DFT results

Formula  Theory  Remark  d(Cu)_min at the bottom of the step [angstrom]  QTAIM charge at the foot of the step [e]  Absolute value of the Hirshfeld magnetic moment at the step's foot [Bohr magnetons]
individual Zr adatom at the Cu(111) B-step with triangular microfacets  r2SCAN+rVV10  the adatom is metastable, as it's lower once it enters or rearranges the surface  2.57  1.31  0.47